With r2SCAN, we obtain for Cr (Im3̄m) a density ρ of 6.65 g/cm³, a formation energy with respect to competing phases of 0 meV per atom, an E_coh of 3.49 eV atom⁻¹ and a density of states at the Fermi level of 0.10 per eV per atom. Experiment gives Cr (Im-3m) a density of 7.19 g/cm³ (bcc, 293 K) and a cohesive energy of 4.1 eV per atom.

With r2SCAN, we obtain for ordered CuIn₀.₅Al₀.₅S₂ (I4̄2m) an incompressibility of 81 GPa.

With Boltzmann equation in r2SCAN, we obtain for AuCuSe₃Te (P2₁/m) a Wigner coherence term as a fraction of the total lattice thermal conductivity at 300 K (r2SCAN, Boltzmann transport) of 3.00 % and a mean phonon Γ/ω at 300 K (r2SCAN BTE) of 2.13 %.

Calculations on Be₂CdSe₃ (Cc) with AMSET without the carriers' screening of phonons (r2SCAN's bands fitted to HSE06's, with spin-orbit coupling) yield an AMSET-calculated hole mobility μh at 900 K of 7 cm² V⁻¹ s⁻¹, an AMSET-calculated p-type power factor maximized over carrier concentration at 900 K of 9.3 μW/(cm K²), an AMSET-predicted Seebeck coefficient α at nh = 10¹⁹ cm⁻³ and T = 900 K of 469 μV/K, a dimensionless figure of merit at 900 K, optimized over hole concentration, for an assumed phonon thermal conductivity of 0.60, an AMSET hole mobility along the second-best axis at 900 K of 6 cm² V⁻¹ s⁻¹ and a hole POP scattering rate at 900 K (undoped crystal) of 265.3 per ps.

Calculations on AlNZr₂ MAX phase with r2SCAN yield a density ρ of 5.66 g/cm³, a formation energy with respect to competing phases of 55 meV per atom and a density of states at the Fermi level of 0.37 per eV per atom.

Calculations on RaCuCdF7 (P21/c) with Boltzmann equation in r2SCAN+U yield a relative contribution of phonon coherences to the lattice thermal conductivity at 300 K (BTE, r2SCAN+U) of 42.35 % and a mean phonon Γ/ω at 300 K (r2SCAN+U BTE) of 5.35 %.

Calculations on Cl₆Ga₂Tc (Fm3̄m) with r2SCAN yield a net magnetization of 0.0 μB/atom.

Calculations on In₃Ti₄Zn (P4/mmm) with PBEsol yield a G of 54 GPa and an E of 139 GPa.

Calculations on the Gd₂O₅Re (1 2 1) surface (P4/n) with r2SCAN yield a surface energy of 1.3 J/m2.

Calculations on Sc2InO (P63/mmc) (temperature: 300, mass of: O, mass: 45.0) with Boltzmann equation in r2SCAN, with O's mass set to 45 yield a mean relative phonon linewidth at 300 K (BTE, r2SCAN, one element's mass changed) of 0.68 %, an off-diagonal share of the phonon thermal conductivity at 300 K from r2SCAN Boltzmann transport with one atomic species assigned a different mass of 0.68 %, a four-phonon scattering fraction for heat-carrying modes at 300 K from the Boltzmann transport equation with r2SCAN and an altered atomic mass for one element of 9.5 % and a phonon mean free path at 50% cumulative lattice thermal conductivity at 300 K (BTE, r2SCAN, one element's mass changed) of 19.8 nm.

With r2SCAN, we obtain for the Au₄Pb₃ (0 1 1) surface (Cmcm) a workfunction of 3.9 eV.

Calculations on Sc₂YZn₉ (R3̄m) with r2SCAN yield a density ρ of 6.42 g/cm³, a formation energy with respect to competing phases of -1 meV per atom, an E_coh of 2.50 eV atom⁻¹ and a density of states at the Fermi level of 0.56 per eV per atom.

With r2SCAN, we obtain for the CuPr₂Rh₂ (0 1 1) surface (Cmce) a surface energy of 1.3 J/m2.

Calculations on Cs₆S₄Si (P6₃mc) (wavelength: 633, thickness: 10) with PBEsol yield a lowest plasma energy ħω_p over all polarisations of 1.12 eV, a ratio of the second-largest to the largest principal plasma energy of 1, a R(633 nm) of 9 %, a −Re(ε)/Im(ε) at a wavelength of 633 nm of 0.00, a CIELAB lightness of 33 and a CIE a* of 4.

Calculations on ordered ZnSe₀.₂₅S₀.₇₅ (P4̄3m) with r2SCAN+rVV10 with the gap of HSE06, with independent particles yield a largest principal refractive index in the long-wavelength limit of 2.33 and a Wemple–DiDomenico oscillator energy of 6.9 eV.

Calculations on orthorhombic GeN₂Zn (Pna2₁) with r2SCAN yield a calculated electronic band gap of 2.3 eV. In the lab, GeN2Zn (Pna21) shows a band gap of 3.2 eV.